Calculated properties

amorphous oxide of In and Ga in the atomic ratio 1:1, In atom (neighbours O at 2.13, 2.17, 2.25 and 2.34 Å; nearest metal Ga at 3.32 Å; 3.38 Å from the defect) with the most spin in its sphere at an O vacancy holding one H (charge 0; as H on metal; the missing O was bonded to 1 In and 2 Ga; nearest metals In at 2.1 Å, Ga at 2.1 Å, Ga at 2.2 Å, Ga at 3.1 Å and In at 3.4 Å) | r²SCAN (remark: a learned potential made the glass; this form is never the stable one in HSE06) | net s spin on the atom (in its PAW sphere) 0.189 electrons | net p spin on the atom (in its PAW sphere) 0.086 electrons | net d spin on the atom (in its PAW sphere) 0.000 electrons
amorphous oxide of In and Zn in the atomic ratio 2:1, O atom (neighbours In at 2.07 Å (which has 3 O), Zn at 2.20 Å (4 O), In at 2.21 Å (6 O), In at 2.21 Å (6 O); 3.89 Å from the defect) at an O vacancy holding one H (charge 0; as H on metal; the missing O was bonded to 3 In; nearest metals In at 2.1 Å, In at 2.2 Å, In at 2.8 Å, In at 2.9 Å and In at 3.5 Å) | LAK on r2SCAN geometries (remark: a learned potential made the glass; the structure isn't a minimum in HSE06; this form is never the stable one in HSE06) | net s spin on the atom (in its PAW sphere) 0.005 electrons | net p spin on the atom (in its PAW sphere) 0.082 electrons
a-InGaZnO (In:Ga:Zn = 1:1:2), O atom (neighbours Ga at 1.88 Å (which has 4 O), Ga at 1.91 Å (3 O), Zn at 2.01 Å (4 O); 5.33 Å from the defect) at an O vacancy holding one H (charge 0; as H on metal; the missing O was bonded to 2 Ga and 1 Zn; nearest metals Ga at 1.5 Å, Zn at 2.0 Å, In at 3.0 Å, Zn at 3.2 Å and Zn at 3.3 Å) | r²SCAN (remark: a learned potential made the glass; this form is never the stable one in HSE06) | net s spin on the atom (in its PAW sphere) 0.011 electrons | net p spin on the atom (in its PAW sphere) 0.047 electrons
a-InGaZnO₄ model prepared by cooling at 270 K/ps, H atom (neighbours Zn at 1.69 Å (which has 4 O), In at 1.78 Å (4 O); nearest O at 2.60 and 2.62 Å) at an O vacancy holding one H (charge 0; as H on metal; the missing O was bonded to 2 In, 1 Ga and 1 Zn; nearest metals In at 2.1 Å, Zn at 2.2 Å, In at 2.3 Å, Ga at 3.2 Å and Ga at 3.4 Å) | r²SCAN (remark: a learned potential made the glass; it may ionize in a larger cell; this form is never the stable one in HSE06) | net s spin on the atom (in its PAW sphere) 0.013 electrons
amorphous oxide of In and Zn in the atomic ratio 5:1, O atom (neighbours In at 2.08 Å (which has 4 O), In at 2.22 Å (6 O), In at 2.35 Å (6 O), In at 2.35 Å (6 O); 3.2 Å from the defect) at an O vacancy holding one H (charge 0; as H on metal; the missing O was bonded to 3 In; nearest metals In at 2.1 Å, In at 2.1 Å, In at 2.2 Å, In at 3.1 Å and Zn at 3.5 Å) | LAK on r2SCAN geometries (remark: a learned potential made the glass; the structure isn't a minimum in HSE06; it may ionize in a larger cell; this form is never the stable one in HSE06) | net s spin on the atom (in its PAW sphere) 0.005 electrons | net p spin on the atom (in its PAW sphere) 0.063 electrons
amorphous oxide of In and Ga in the atomic ratio 1:2, O atom (neighbours Ga at 1.80 Å (which has 3 O), In at 2.10 Å (6 O), In at 2.24 Å (7 O); 2.86 Å from the defect) at an O vacancy with one H 2.4 Å away (charge 0; as H on metal; the missing O was bonded to 2 In and 1 Ga; the metals nearest to the vacant site are Ga at 1.7 Å, In at 2.0 Å, In at 2.6 Å, In at 3.1 Å and Ga at 3.5 Å) | HSE06 on r2SCAN geometries (remark: a learned potential made the glass; this form is never the stable one in HSE06) | net s spin on the atom (in its PAW sphere) 0.006 electrons | net p spin on the atom (in its PAW sphere) 0.049 electrons